Calculations on a tellurium atom occupying a germanium lattice site in MgAgAs-type TiPtGe (25% Te doping) with r2SCAN meta-GGA yield a cell length a of 6.044 Å, an avg. dopant–NN distance (4 neighbors) of 2.718 Å and a per-atom volume change ΔV/V_0 of 4.805 %.
Calculations on a neutral iron vacancy in HfRu₂FeC [P4/mmm] (relative to the pure elements, supercell of 30 atoms) with optPBE-vdW (remark: doubtful: it includes the strain energy of another functional's geometry) yield a formation enthalpy of 1.65 eV.
Calculations on the (110) surface of MgPtNiAl [F-43m] (12.8 Å film) with HSE06 hybrid DFT yield a theoretical energy band gap of 0.00 eV.
With HISS, we obtain for Ge substituting for Be in orthorhombic BeSiN2 [Pna21] (1 in 8) a theoretical largest spacing between adjacent energy levels near the Fermi level of 3.209 eV and a theoretical E_gap (HOMO-LUMO) of 2.947 eV.
With DFT (PBEsol), we obtain for SrAg₂Te₂ (001) [C2/c] (d_slab = 10.1 Å) an electron affinity (EA) of 3.32 eV.
Calculations on Ru₂NiCuAl₄ [Pmmm] with DFT (PBEsol) yield an average volume per atom of 12.8 A^3/atom.
With DFT (PBEsol), we obtain for CaPdSn [P31m] a DOS near E_F (about ±0.4 eV) of 0.487 states/eV per atom.
Calculations on a bismuth atom occupying a selenium lattice site in ordered MgSe₀.₅Te₀.₅ [R3m] (1-in-16 replacement) with optPBE-vdW (remark: doubtful: it includes the strain energy of another functional's geometry) yield a ΔE_sub of 3.28 eV.
With GAM, we obtain for TaMo₂CN₂ (112̄0) [P6̄m2] (d_slab = 7.2 Å) a DOS near E_F (about ±0.2 eV) of 0.529 states/eV per atom.
Calculations on a neutral Zr vacancy (site 2 of 3) in Zr5Ru [P4/mmm] (24-atom cell) with r2SCAN meta-GGA yield a DOS near E_F (about ±0.4 eV) of 1.092 states/eV per atom.
Calculations on a thin film exposing the (112̄0) face of ScAuIn (thickness ≈ 9 Å, Ga substituted for the outermost In) with DFT-LDA yield a theoretical energy band gap of 0.00 eV.
Calculations on cubic calcium zirconium hexafluoride (001) (d_slab = 12.8 Å) with DFT-LDA yield a theoretical energy band gap of 6.56 eV.
Calculations on neutral titanium in an interstitial position in orthorhombic dicadmium stannate (relative to the pure elements, supercell of 28 atoms) with HSE06 hybrid DFT (remark: doubtful: it includes the strain energy of another functional's geometry) yield a formation enthalpy of 1.72 eV.
Calculations on ordered Ga₀.₂Al₀.₈N (100) [I4̄] (d_slab = 10.4 Å) with rSCAN yield an ionization potential (IP) of 6.00 eV.
With BEEF-vdW, we obtain for Pd₃Rh₄PtAg₄ [Cm] a theoretical energy band gap of 0.00 eV.
Calculations on MgLa₃Al₂ (110) [P4/mmm] (d_slab = 7.9 Å) with WC (remark: doubtful: it includes the strain energy of another functional's geometry) yield an E_surf of 1.00 J m-2.